DFT results

crystal; space group; theory; remark; energy of mixing from TiNbNi2Si4 and ZrNbNi2Si4 in the P4mm structure [meV/atom]
ZrTiNb2Ni4Si8; I4mm; MS-PBEl; doubtful: it includes the strain energy of another functional's geometry; 12.68